First-principles data

Crystal & Space group & Case & Functional & Remark & Result \\
\hline
CdSe & P63mc & N on Se's site at the I2 stacking fault on (0001), charge -1, relative to its site in the bulk on the polar fault's lower-energy side & HSE06 on r2SCAN geometries (VASP) & not checked against measurements; uncertain by about 0.01 eV from the potential step across the fault & relative energy of the site in a cubic-stacked layer 0.4 Å from the fault centre towards the anion-terminated face 0.034 eV; site energy at 3.1 Å from the fault center toward the cation face (cubic stacking) 0.013 eV \\
cubic gallium(III) arsenide & F-43m & interstitial copper atom at a (110)-oriented antiphase boundary, after an in-plane translation from the ideal structure, charge state +1, relative to its most stable bulk site & r2SCAN (VASP) & not checked against measurements & site energy ΔE with a coordination shell of 4 Ga and 6 As, 9.0 Å from the central plane of the planar defect 0.221 eV \\